First-principles data

crystal	symmetry	case	method	remark	result
orthorhombic As4 Mo1 Ta1 W2	Amm2, No. 38	-	PET-MAD-S 1.6 (machine-learned potential)	-	atomic volume 16.5 Å³ per atom
rhombohedral Ga1 In3 S2 Se2	R3m, No. 160	under 3 GPa	HSE06+D3(BJ)	-	atomic volume 23.8 Å³ per atom
orthorhombic ordered Zr$_{0.5}$Ti$_{0.5}$Si	Amm2, No. 38	-	PET-MAD-S 1.6 (machine-learned potential)	-	atomic volume 16.3 Å³ per atom
tetragonal Ge1 Hf2 O8 Zr1	I$\bar{4}$2m, No. 121	-	HSE06	-	calculated band-gap energy 6.04 eV
ZrNbVW	F-43m	on the lattice of TiNbVW	PBEsol	-	λ$_{ep}$ 1.048; electronic MFP λ$_{e}$ (T = 300 K) 2.493 nm
trigonal Ag2 Al3 Cu1	P3m1, No. 156	-	PBEsol	-	incompressibility 109 GPa
trigonal ordered In$_{0.25}$Al$_{0.75}$N	P3m1, No. 156	under 8 GPa	r2SCAN	without LO-TO splitting	highest optical phonon frequency at Γ 873 cm^-1
orthorhombic In1 Ir2 Zr1	Pmmm, No. 47	-	PBEsol	-	Poisson's ratio (Hill) 0.324; aggregate compressional wave velocity V$_{P}$ 4.674 km s⁻¹; aggregate shear-wave velocity V$_{S}$ 2.384 km s⁻¹; Debye temperature (elastic) 309.7 K